First-principles data

hexagonal Y3FeAl3Si2 (P-62m, #189), Ni_Si, 1 in 6
functional: HSE06 hybrid DFT
substitution energy E_sub: 1.46 eV

tetragonal Ag6InAl (P4/mmm, #123), Cd_Ag (next to 8 Ag, 2 Al and 2 In), 1 in 24
functional: r2SCAN meta-GGA
substitution energy E_sub: 0.04 eV

monoclinic Ge2N2O (Cm, #8), W_Ge, 1 in 12
functional: HSE06 hybrid DFT
substitution energy E_sub: 1.76 eV

rhombohedral AgAsO3 (R-3, #148), Li_Ag, 1 in 8
functional: DFT-LDA
remark: doubtful: it includes the strain energy of another functional's geometry
substitution energy E_sub: -3.53 eV